Computed values

Q: What does r2SCAN with HSE06's shift give for glassy hafnium aluminum titanium oxide (Al/(Hf+Al+Ti) = 0.25, Ti/(Hf+Al+Ti) = 0.11) (remark: a learned potential made the glass)?
A: The calculated Tauc gap is 4.58 eV and the refractive index at 633 nm is 2.047.